- CdZn3SSe3 (R3m), +1% uniaxial strain along [1-100]: revTPSS electron band mass 0.11 m_0
- Sr2AlNbO6 (P4/mmm): DFT (PBEsol) atomic volume 11.9 Å3/atom